At the PET-OMat-S (machine-learned potential) level, Co10VTa5 (Immm, orthorhombic) shows a formation energy of -0.19 eV/atom.
At the DFT (LDA) level, the (1 0 0) facet of D022 Pt3V (I4/mmm, tetragonal) (3.8 Å thin film) (remark: doubtful) shows a work function of 5.70 eV.
According to DFT-PBEsol, a neutral Pt antisite on the Ta site in AlPtTa (F-43m, cubic) (relative to the pure elements, supercell of 24 atoms) has a formation energy of 2.40 eV.
According to DFT-r2SCAN, Ru substituting for Co (site 1 of 3) in La2Co5B4 (Fmmm) (1 in 15) has a lattice constant a of 5.164 Å, a lattice constant b of 9.716 Å, a lattice constant c of 10.63 Å, a mean distance from the doped site to its 4 nearest neighbours of 2.165 Å and a change in volume per atom of 1.365 %.
According to PBEsol+DMFT, Pd2Ta (I4/mmm, tetragonal) has a largest lasting moment of a d shell in the paramagnet of 0.015 μB, a largest instantaneous moment of a d shell of 0.814 μB and a mass enhancement of the quasiparticles of 1.012.
At the SG4 level, the (1 1 0) facet of YKFr2Br6 (Fm-3m, cubic) (12.4 Å thin film) shows an electron affinity of 2.23 eV.
According to MACE-MPA-0+D3(BJ) (machine-learned potential), SbSe11Cl6 (P1, triclinic) (intermediate pair configuration) has an interaction energy of the pair (negative for attraction) of 0.483 eV.
At the r²SCAN+rVV10+SOC level, Mo2Ti (P-3m1, trigonal) shows a density of states within about 0.2 eV of the Fermi level of 1.001 states/eV per atom and a mean Fermi velocity of 4.033 10⁵ m/s.
According to DFT-HSE06, ordered Sn0.25Si0.75O2 (P3m1, trigonal) has a density of 2.377 g/cm³, a mean distance to the nearest neighbour of 1.625 Å, a lattice constant a of 5.417 Å, a lattice constant c of 9.096 Å, a mean distance from Si to its 4 nearest neighbours of 1.614 Å and a mean distance from Sn to its 4 nearest neighbours of 1.872 Å.
At the DFT (LDA) level, Zn on the In site in Bi2In2Te5 (P-3m1, trigonal) (substituted fraction x = 1/8) (remark: doubtful) shows a density of states within about 0.4 eV of the Fermi level of 0.334 states/eV per atom.
At the DFT-HSE06 level, Ti on the vanadium site (14-fold site) in CrV3 (P4/mmm, tetragonal) (substituted fraction x = 1/24) shows a density of states within about 0.4 eV of the Fermi level of 1.003 states/eV per atom.
According to PBEsol+DMFT, GaPt6Cr (P4/mmm, tetragonal) has a largest lasting moment of a d shell in the paramagnet of 3.509 μB and a largest instantaneous moment of a d shell of 3.760 μB.